With r2SCAN+SOC, we obtain for a (100)-oriented GaIr2Ti surface in I4/mmm (8.1 Å thick) a calculated band-gap energy of 0.00 eV.
With r2SCAN meta-GGA, we obtain for a neutral niobium antisite on the titanium site in Fe4NbTi in F-43m (24-atom cell, chemical potentials of the pure elements) (remark: doubtful) a ΔEf of 0.53 eV.
Calculations on the (100) surface of GdRuSi in P4/nmm (4.2 Å film) with GGA-PBEsol yield an average nearest-neighbor distance ⟨dNN⟩ of 2.455 angstrom, a film thickness (nucleus to nucleus) of 2.049 angstrom and a shortest interatomic distance of 2.357 angstrom.
Calculations on C2FSc4 in R-3m with r2SCAN meta-GGA yield a formation energy of -1.35 eV per atom.
With DFT-LDA, we obtain for a sheet of GeSeTe in Pmm2 (5 layers) a DOS near EF (about ±0.2 eV) of 0.312 states/eV per atom.
Calculations on the (001) surface of Ti4MnSe8 in F-43m (10.4 Å film) with r2SCAN meta-GGA yield a DOS near EF (about ±0.2 eV) of 0.334 states/eV per atom, an electron spin polarization in an energy window around EF of 89.21 % and a maximum spin magnetic moment on a single atom of 4.375 Bohr magnetons.
Calculations on BIr2Zn2 in P4/mbm with r2SCAN meta-GGA yield an a-axis lattice constant of 5.677 angstrom, a unit-cell parameter c of 4.131 angstrom, a crystallographic density Dx of 13.12 g/cm^3, an average nearest-neighbor distance ⟨dNN⟩ of 2.267 angstrom and a shortest interatomic distance of 2.122 angstrom.
Calculations on a (100)-oriented Pt5Ta surface in Cmmm (9.8 Å thick) with GGA-PBEsol yield an E_surf of 2.54 J/m².
Calculations on KRbZrCl4Br2 in I-4 with RS-DDH yield a calculated band-gap energy of 6.00 eV.
With r2SCAN meta-GGA, we obtain for Ba7SrS8 in P-6m2 a formation energy of -2.36 eV per atom.
Calculations on OsAl2 in I4/mmm with r2SCAN meta-GGA yield a calculated Eg (direct) of 1.450 eV.
With r2SCAN meta-GGA, we obtain for a (11-20)-oriented CNNbTa surface in P3m1 (4.5 Å thick) a DOS near EF (about ±0.2 eV) of 0.639 states/eV per atom.
Calculations on niobium substituting for titanium in A15 PdTi3 (site fraction 1/24) with r2SCAN+SOC yield a DOS near EF (about ±0.4 eV) of 1.196 states/eV per atom.
With r2SCAN+D4, we obtain for BiHSrZn in P3m1 an average volume per atom of 22.2 Å³/atom.
Calculations on Bi3Sb2Se in C2/m with PBEsol+D3 yield a calculated band-gap energy of 0.00 eV.
With rVV10, we obtain for V2NbMoTe8 in Pmm2 an average volume per atom of 26.9 Å³/atom.
Calculations on HgIn8Sb8Se2Zn in Cm with N12 (remark: doubtful: it includes the strain energy of another functional's geometry) yield a formation energy of -0.09 eV per atom.
With DFT-LDA, we obtain for In substituting for Si in BaSi2 in P4332 (1 in 16) (remark: doubtful: it includes the strain energy of another functional's geometry) a ΔE_sub of 0.19 eV.
Calculations on a 2D form of BrIO2Y2 in P4mm (1-layer-thick film) with r2SCAN+D3(BJ)-ATM yield a me* of 2.69 m_0.
Calculations on a neutral nitrogen interstitial in InIr2O6 in P-31m (27-atom supercell) with DFT-LDA yield a DOS near EF (about ±0.4 eV) of 0.586 states/eV per atom, an electron spin polarization in an energy window around EF of -3.17 %, a total spin magnetic moment of the cell of 1.173 Bohr magnetons and a maximum spin magnetic moment on a single atom of 0.251 Bohr magnetons.
With r2SCAN meta-GGA, we obtain for a neutral Pt-on-Ga antisite (5-fold site) in Y2PtCu4Ga3 in P-4m2 (30-atom cell, from the pure elements) a ΔEf of -0.20 eV.
With r2SCAN meta-GGA, we obtain for a (11-20)-oriented CSc5 surface in R-3m (6.5 Å thick) a DOS near EF (about ±0.2 eV) of 1.327 states/eV per atom.
With GGA-PBEsol, we obtain for La substituting for Sr in Sr2PdCuAs2 in P-6m2 (1 in 8) (remark: doubtful) a ΔE_sub of -0.67 eV.
Calculations on tantalum substituting for scandium in LaNi4Sc in F-43m (site fraction 1/4) with vdW-DF2 yield a DOS near EF (about ±0.4 eV) of 0.860 states/eV per atom.
Calculations on a (10-11) film of Ni2AuIn4 (about 7 Å thick (on the ordered crystal's own axes), with Bi for the outermost In) with PBEsol+DMFT yield a largest long-lived d-shell local moment in the paramagnetic state of 0.057 Bohr magnetons, a maximum instantaneous local moment of a d shell of 0.952 Bohr magnetons and a quasiparticle mass renormalization of 1.132.
With MS-B86bl, we obtain for a neutral Zn vacancy (8-fold site) in Hf5Zn3 in P4/mmm (32-atom cell, Hf-rich) (remark: doubtful: it includes the strain energy of another functional's geometry) a ΔEf of 1.12 eV.
With SevenNet-l3i5 (machine-learned potential), we obtain for Ca2Ge4InLa2Sn in P2/m a Hill shear modulus of 19.67 GPa, a Young's modulus (Voigt–Reuss–Hill average) of 52.51 GPa, a highest Γ-point phonon frequency of the simulation cell of 185.6 cm⁻¹, an energy of mixing ΔE_mix (reference states: La4InSnGe4 and Ca4InSnGe4, both in space group P4/m) of -6.150 meV per atom, a VRH Poisson's ratio of 0.335 and a longitudinal wave velocity of the polycrystalline aggregate of 3.724 km/s.
Calculations on a (110)-oriented AuBiCa2 surface in Fm-3m (5.3 Å thick) with HSE06 hybrid DFT (remark: doubtful: it includes the strain energy of another functional's geometry) yield an E_surf of 0.56 J/m².
Calculations on a neutral niobium monovacancy in La2Nb2O5S2 in I4/mmm (33-atom cell, chemical potentials of the pure elements) with optB88-vdW (remark: doubtful: it includes the strain energy of another functional's geometry) yield a ΔEf of 1.18 eV.
With r2SCAN+rVV10, we obtain for a (001)-oriented S3SnSr2 surface in C2/c (11.9 Å thick) an ionization potential (IP) of 3.75 eV.
With r2SCAN+SOC, we obtain for Ge8S3Se3Te2 in Cm an orientationally averaged effective hole mass (harmonic average) of 0.891 m_0.
With GGA-PBEsol, we obtain for a neutral scandium monovacancy (site 1 of 2) in N2ScY in C2/m (32-atom cell, chemical potentials of the pure elements) (remark: doubtful) a ΔEf of 9.33 eV.